{"compound": "interstitial O at the asymmetric 53° GB in hexagonal close-packed Ru with boundary planes (12 -10 -2 3)/(-4 -6 10 13)", "system": "site ranked 100 of 161 from the most stable by a learned potential, 0.77 solute atoms per nm²", "method": "RPBE", "remark": "not checked against measurements", "segregation energy from its most stable site in bulk Ru (negative if bound) [eV]": -0.71}
{"compound": "amorphous-phase InGaZnO4", "system": "O atom (of a hydroxyl; neighbours Ga at 1.90 Å (which has 4 O), In at 2.17 Å (5 O); H at 0.981 Å; 0.98 Å from the defect) at interstitial H (charge +1; as a hydroxyl; nearest metals Ga at 2.5 Å, Ga at 2.6 Å, In at 2.6 Å, Ga at 2.9 Å and Zn at 3.1 Å), 1 eV broadening, energy scale calibrated to ZnO's measured peak", "method": "r2SCAN with half a core hole", "remark": "not checked against measurements; a learned potential made the glass", "peak cross-section of the O K-edge absorption (the only peak) [Mb]": 1.45}